At the BLYP level, Mn3Pt (Pm-3n) (spins up-up-down) shows a net spin moment of 0.34 μB/atom.
According to r2SCAN, FeRu2Nb (#123) has a net spin moment of 1.13 μB/atom.
At the PBEsol level, Tl3Pu (#221) (+1.5% biaxial strain in the (111) plane) shows a net spin moment of 0.00 μB/atom.
At the PBEsol+SOC level, Ni3Co (#187) (+1.5% biaxial strain in the (0001) plane) shows a net spin moment of 0.89 μB/atom. When unstrained Co0.25Ni0.75 (alloy, Fm-3m) is measured, the saturation moment per atom is 0.89 μB.